Computed values

Q: What does mTASK give for a two-dimensional structure of PbFCl-type bismuth(III) oxybromide (2L)?
A: The computed minimum vertical band gap is 4.237 eV.
Experimentally, bulk BiOBr (P4/nmm) has a smallest direct gap of 3.0 eV (293 K, optical absorption).

Task: estimate the DFT-r2SCAN result for LaTl5Te4 (C2/m).
Answer: computed minimum vertical band gap 1.504 eV

Q: What does DFT-HSE06 give for a (100)-oriented surface of cobalt phosphoselenide (CoPSe) (P2_1/c, No. 14) (thickness t = 16.6 Å)?
A: The computed minimum vertical band gap is 1.409 eV.

Task: estimate the DFT-r2SCAN result for a sheet of PdSnSe4 (C2/m) (2 layers).
Answer: computed minimum vertical band gap 1.014 eV

Q: What does BEEF-vdW give for a Ge3SeTe2(11-20) slab (P3m1, No. 156) (thickness t = 4.1 Å)?
A: The computed minimum vertical band gap is 1.043 eV.

Task: estimate the DFT (LDA) result for a two-dimensional structure of ditin trisulfide (Sn2S3) (P2_1/m, No. 11) (2L).
Answer: computed minimum vertical band gap 0.987 eV

Task: estimate the HISS result for a Sr2ZnGeN(010) slab (P2_1/m, No. 11) (thickness t = 3.8 Å).
Answer: computed minimum vertical band gap 1.119 eV

Task: estimate the rVV10 result for HfTiSnS6 (R3, No. 146).
Answer: computed minimum vertical band gap 0.691 eV

Task: estimate the r2SCAN+rVV10 result for the (010) surface of In3AlN2As2 (Cm) (7.3 Å film).
Answer: computed minimum vertical band gap 0.397 eV

Q: What does DFT-HSE06 give for a SrSbO2Cl(100) slab (Cmcm, No. 63) (thickness t = 8.5 Å)?
A: The computed minimum vertical band gap is 2.800 eV.

Q: What does DFT-HSE06 give for a Na3NbSe4(001) slab (I-43m, No. 217) (thickness t = 14.7 Å)?
A: The computed minimum vertical band gap is 2.185 eV.

Q: What does HISS give for a (110)-oriented surface of lanthanum dititanate (La2Ti2O7) (C2/m, No. 12) (thickness t = 17.3 Å)?
A: The computed minimum vertical band gap is 6.133 eV.
As measured, bulk La2Ti2O7 (P21) has an optical gap of 4.0 eV.

Q: What does DFT-HSE06 give for a Cd5HgTe6(100) slab (C2, No. 5) (thickness t = 20.7 Å)?
A: The computed minimum vertical band gap is 1.558 eV.

Task: estimate the optB88-vdW result for a two-dimensional structure of ordered PtS0.75Se1.25 (Cm, No. 8) (1-layer).
Answer: computed minimum vertical band gap 1.581 eV

Task: estimate the sX-LDA result for magnesium boronitride (Mg3BN3) (P6_3/m, No. 176).
Answer: computed minimum vertical band gap 3.409 eV

Task: estimate the HSE06+D3 result for a two-dimensional structure of InClBr2 (C2, No. 5) (1-layer).
Answer: computed minimum vertical band gap 4.580 eV

Q: What does DFT-HSE06 give for a Cd3Se2Te(010) slab (Cc, No. 9) (thickness t = 11.4 Å)?
A: The computed minimum vertical band gap is 1.931 eV.

Task: estimate the DFT-HSE06 result for a Pb2PdCl6(001) slab (P2_1/c, No. 14) (thickness t = 4.0 Å).
Answer: computed minimum vertical band gap 3.268 eV

Q: What does DFT-r2SCAN give for a K2HfH6(10-10) slab (P-62m, No. 189) (thickness t = 16.3 Å)?
A: The computed minimum vertical band gap is 3.807 eV.

Q: What does DFT-HSE06 give for an YScCSe(11-20) slab (P6_3mc, No. 186) (thickness t = 9.0 Å)?
A: The computed minimum vertical band gap is 1.037 eV.

Q: What does HISS give for a CaZnPH(11-20) slab (P6_3mc, No. 186) (thickness t = 7.9 Å)?
A: The computed minimum vertical band gap is 2.666 eV.

Task: estimate the DFT-PBEsol result for an InGaTe3(001) slab (P2_1/c, No. 14) (thickness t = 5.5 Å).
Answer: computed minimum vertical band gap 1.535 eV

Task: estimate the DFT-PBEsol result for a CaSn2Te3(11-20) slab (P-3m1, No. 164) (thickness t = 6.7 Å) (remark: doubtful: the gap is so narrow that the bands may be crossed or inverted).
Answer: computed minimum vertical band gap 0.242 eV

Task: estimate the DFT-HSE06 result for the (010) surface of TlF3 (Pnma) (10.6 Å film).
Answer: computed minimum vertical band gap 3.570 eV